DFT results

Q: What does r2SCAN meta-GGA give for NaO3 (space group P21, monoclinic)?
A: The lowest zone-centre optic mode frequency (negative when imaginary) is 79.59 1/cm.

Q: What does r2SCAN meta-GGA give for Mg4RhCu (space group I422, tetragonal) (+2.25% shear strain between [110] and [001])?
A: The ⟨d_NN⟩ is 2.674 angstrom, the shortest Mg–neighbor distance in the first coordination shell is 2.667 angstrom and the distance from Mg to its farthest first-shell neighbor is 3.532 angstrom.